Simulation summary

## B11 TiCu, (110) facet, 8.8 Å thick layer
r²SCAN results
surface energy: 2.01 J m⁻²

## Mo3Se2S4 (space group P1, #1), free-standing 2D crystal, 2 monolayers
HSE06@PBE results
calculated minimum direct band gap: 1.819 eV

## SnAsSe3 (space group R-3, #148), free-standing 2D crystal, 1-layer slab
LDA results
valence band maximum below the vacuum level: 5.31 eV

## NbB2, thin (11-20)-oriented layer, thickness ≈ 9 Å, W substituted for the outermost Nb
GGA-PBE results
work function Φ: 5.38 eV

## δ′-NbN, (10-10) facet, 5.1 Å thick layer
r²SCAN results
density of electronic states g(E) within roughly 0.2 eV on either side of the Fermi level: 0.677 states/eV per atom

## YNbO4 (space group P21, #4), (100) facet, 15.3 Å thick layer
HSE03 results
conduction band minimum below the vacuum level: 3.95 eV

## 1T-PdTe2, (10-10) facet, 17.7 Å thick layer
RPBE results
work function Φ: 4.62 eV

## Ga2Al2NAs3 (space group Pm, #6)
GGA-PBE results
remark: doubtful
density of electronic states g(E) within roughly 0.4 eV on either side of the Fermi level: 0.129 states/eV per atom

## ThGe2 (space group Cmcm, #63)
r²SCAN results
V/N: 23.6 Å³ per atom

## RuIn2 (space group Fddd), neutral In vacancy, 24-atom cell
GGA-PBEsol results
average nearest-neighbor outward relaxation at the defect site: -0.067 Å
greatest distance moved by any host atom: 0.722 Å

## Ge5Si7 (space group R3, #146), V_Ge^{0} (site 2 of 5), 24-atom host supercell, Si-rich regime
GGA-PBEsol results
defect formation enthalpy ΔH_f: 3.23 eV

## beta-Ge3N4 (space group P63/m), (0001) surface, 7.7 Å film
GGA-PBE results
conduction band minimum below the vacuum level: 5.09 eV

## YF3 (space group Pm-3m)
PBE0@PBE results
calculated maximum bandgap in the neighbourhood of the Fermi energy: 10.12 eV
calculated HOMO-LUMO gap: 10.12 eV

## Ir4Ni4Ge3Si5 (space group Pm, #6)
GGA-PBEsol results
density of electronic states g(E) within roughly 0.4 eV on either side of the Fermi level: 0.335 states/eV per atom

## Na2Au3 (space group Immm), (100) surface, 7.1 Å film
PET-MAD-S 1.6 (machine-learned potential) results
surface energy: 0.69 J m⁻²

## Li2Ca2PAs (space group Pmm2, #25)
GGA-PBE results
V/N: 21.0 Å³ per atom

## Pb6S5Se (space group C2/m, #12)
MACE-MPA-0 (machine-learned potential) results
B_0: 49 GPa

## Fe, thin (110)-oriented layer, thickness t ≈ 14 Å
GGA-PBEsol results
work function Φ: 4.97 eV

## Rb4Pd3Ni3S8 (space group C2, #5), Ga_Ni (site 3 of 3), 1 of 6 replaced
r²SCAN results
substitution energy E_sub: 0.85 eV

## ramsdellite MnO2 (space group Pnma), (001) surface, 4.6 Å film
GGA-PBEsol results
remark: not the ground state
largest atomic spin magnetic moment: 2.815 Bohr magnetons

## C54 TiGe2 (space group Fddd)
r²SCAN+D3(BJ) results
density of electronic states g(E) within roughly 0.4 eV on either side of the Fermi level: 0.345 states/eV per atom

## wurtzite CuI (space group P63mc), (10-10) surface, 14.5 Å film
GGA-PBEsol results
average nearest-neighbor distance ⟨d_NN⟩: 2.547 Å
film thickness (nucleus to nucleus): 12.41 Å
shortest nearest-neighbor distance: 2.481 Å

## ordered GaP0.5As0.5 (space group C2/m, #12), (001) facet, 20.0 Å thick layer
GGA-PBEsol results
average nearest-neighbor distance ⟨d_NN⟩: 2.374 Å
film thickness (nucleus to nucleus): 17.64 Å
shortest nearest-neighbor distance: 2.327 Å

## NbCrC (space group P4/nmm, #129), (100) facet, 6.2 Å thick layer
GGA-PBEsol results
surface energy: 3.50 J m⁻²